diamond cubic Si in Fd-3m, Zn on Si's site next to interstitial H, charge 0, spin 1/2, about C1 symmetry, nucleus: Si with 3 Si at 2.32 to 2.35 Å and 1 Zn at 2.39 Å, with the most spin | hybrid DFT (HSE06) (remark: probably depends on the cell's size; the isotropic part lacks core polarization) | isotropic part of the ²⁹Si hyperfine tensor: -49.9 MHz | anisotropic ²⁹Si hyperfine constant b (A∥ = a + 2b): -25.5 MHz